r2SCAN+rVV10 run on Hg24 Nb1 Se32 Zn7 [I-42m] finished: formation energy = -0.35 eV per atom
DFT-r2SCAN run on SnGeTe2 [Pm] finished: formation energy = -0.13 eV per atom
r2SCAN+rVV10 run on Ag1 As8 Cd7 Sb8 Sn8 [P1] finished: formation energy = -0.08 eV per atom
r2SCAN+U run on erbium manganite [Pnma] finished: formation energy = -3.08 eV per atom
DFT-r2SCAN run on Co1 Ge32 Sc15 [Cm] finished: formation energy = -0.50 eV per atom
DFT-r2SCAN run on Ga2 O5 Ra2 [Pbca] finished: formation energy = -2.44 eV per atom
DFT-r2SCAN run on ordered Hg0.5Zn0.5O [R-3m] finished: formation energy = -0.96 eV per atom
DFT-r2SCAN run on half-Heusler ScNiSb finished: formation energy = -0.99 eV per atom
r2SCAN+rVV10 run on Cd8 Hg7 S8 Tc1 Te8 [P1] finished: formation energy = -0.34 eV per atom
DFT-r2SCAN run on B2 yttrium monoantimonide, treated as non-magnetic finished: formation energy = -0.94 eV per atom [experiment: YSb (NaCl type, Fm-3m): formation enthalpy -50 kcal/mol]
r2SCAN+rVV10 run on Ag3 O8 P2 Sc1 [C2/m] finished: formation energy = -2.08 eV per atom
r2SCAN+rVV10 run on Cd8 Re1 Te12 Zn3 [P1] finished: formation energy = -0.32 eV per atom
DFT-r2SCAN run on Ba1 Ge1 N2 [Pbca] finished: formation energy = -0.63 eV per atom
DFT-HSE06 run on ordered Ga0.5Al0.5Sb [R3m] finished: formation energy = -0.27 eV per atom
DFT-r2SCAN run on NaPd3O4 [Pm-3n] finished: formation energy = -0.89 eV per atom
DFT-r2SCAN run on N3 Y1 Zr2 [C2/m] finished: formation energy = -1.95 eV per atom